When CoNi4Zn3 (space group #123) is calculated with DFT-r2SCAN, the total magnetic moment per atom is 0.0 μ_B/atom.
We ran DFT-r2SCAN on SrMnRuAs2 (space group #119) and found that its compression modulus is 74 GPa.
When K3Pu2HfSe6 (space group #12) is calculated with r²SCAN+rVV10, the Pu spin moment magnitude (with SOC) is 4.85 μB, the Hf spin moment magnitude (with SOC) is 0.16 μB and the net spin moment μ_S from a spin-orbit calculation is 10.68 μB per formula unit.
We ran r²SCAN+rVV10 on Tl2CrU2S6 (space group #12) and found that its product of resistivity and electron mean free path along the least favourable axis is 537 ×10⁻¹⁶ Ω m² and its transport spin polarization P_t is 100 %.
We ran DFT-r2SCAN on HfNi2Zn (space group P63/mmc) and found that its intraband plasma frequency is 4.75 eV, its rms electron group velocity at E_F is 4.70 ×10⁵ m/s, its resistivity–mean free path product (ρλ) is 10.8 ×10⁻¹⁶ Ω m², its smallest intraband plasma frequency is 4.48 eV, its maximum Drude plasma frequency is 4.87 eV and its product of resistivity and electron mean free path along the most favourable axis is 10.2 ×10⁻¹⁶ Ω m².
We ran DFT-r2SCAN on LaAg5F8 (space group #119) and found that its effective mass of holes in the a–b plane is 5.0 m_e.
We ran DFT-r2SCAN on Ni7SnAs2 (space group #139) and found that its logarithmic volume derivative of the magnetic moment is 4.24 and its bulk modulus (K) is 173 GPa.
We ran r²SCAN+rVV10 on Hf2Sb2S7 (space group #44) and found that its average Hf Bader charge is 2.19 e, its average Sb Bader charge is 1.21 e and its average S Bader charge is -0.97 e.
We ran DFT-r2SCAN on Li4TaO5 (space group #87) and found that its Ta 5d contribution to N(E_F) in states per eV per Ta atom is 0.007 and its O 2p contribution to N(E_F) in states per eV per O atom is 0.41.
We ran DFT-r2SCAN on Cu3Se8 (space group #148) and found that its real part of the dielectric constant at a wavelength of 633 nm is 2.2 and its imaginary dielectric function ε_2(633 nm) is 4.3.
We ran DFT-r2SCAN on europium digermanide (space group #65) and found that its average Eu Bader charge is 1.33 e and its average Ge Bader charge is -0.66 e.
We ran DFT-r2SCAN on Ba7Ge(BO3)6 (space group R-3) and found that its electron effective mass is 0.65 m_e.
We ran DFT-HSE06 on Rb4NaMg3F12 (space group Im-3m) and found that its calculated single-spin-channel band gap is 9.77 eV.
When Ba6Ge2NF (space group #225) is calculated with r²SCAN+rVV10, the compression modulus is 38 GPa.
When Eu-151 Moessbauer spectrometry of Eu11Zn6As12 (space group #12) is calculated with r²SCAN+rVV10, the ⟨δ⟩ relative to EuF3 is -9.6 mm/s.
When C12H10N4O3 (space group #2) is calculated with r²SCAN+rVV10, the electron m* at 5° relative to [110] is 2.2 m_e, the electron m* at 16° relative to [1−10] is 4.5 m_e and the electron effective mass along a direction 5° from the reciprocal axis c* is 22 m_e.